First-principles data

compound  space group  functional  g(EF) [per eV per atom]
La6GeSe5  C2/m  r²SCAN+rVV10  0.44
Mg4NiCu3  P4/mmm  r²SCAN  0.34
MgZrNiCu  F-43m  r²SCAN  0.77
La2Pd2Cu  C2/m, #12  r²SCAN  0.60
BaMg4Ge2  P42/mnm, #136  r²SCAN  0.36
CaYCuZn  F-43m, #216  r²SCAN  0.66
Ge5As2Te8  P-3m1, #164  r²SCAN+rVV10  0.004
Ca2Ni3CuAs4  P-4m2, #115  r²SCAN  0.35
GdCr2Si2  I4/mmm, #139  r²SCAN  0.45
LaPd3S4  Pm-3n, #223  r²SCAN  0.44
Y3SiS2  P-3m1  r²SCAN  0.29
V4Cr2Ga3C3  C2/c  r²SCAN  0.43
ScZr2Pt9  P4/mmm, #123  r²SCAN  0.30
La3NiGa5  P-62m, #189  r²SCAN  0.52
Mg2Ni7  C2/m, #12  r²SCAN  0.78
Ba6SbSe2I3  C2/m, #12  r²SCAN+rVV10  0.37
Ba8RhPt2Au  P2/m, #10  r²SCAN  0.35
Ti3Ge  I-4, #82  r²SCAN  0.82
Au5Zn2  C2/c, #15  r²SCAN  0.23
LaCe3Pr2N6  C2/m, #12  r²SCAN  0.53
Y8GeSb5  I-4, #82  r²SCAN+rVV10  0.60
HfZrSnC  P63mc, #186  r²SCAN  0.39
La5Ge3F  I4/mcm, #140  r²SCAN  0.72
Hf4VN4  I4/m  r²SCAN  0.30
Zr3Cu4P2  P-62m, #189  r²SCAN  0.37
CrNiRh6  P4/mmm, #123  r²SCAN  0.92
Sr2Zn5Ge3  P4mm, #99  r²SCAN  0.24
CrCo3Ni  P-1, #2  r²SCAN  0.84
SrMg9Pt2  I41/amd, #141  r²SCAN  0.60
ScPtAg  Cmcm  r²SCAN  0.47
MnGa4Al  I4/mcm, #140  r²SCAN  0.41
V2Mn12P7  P-6  r²SCAN  0.33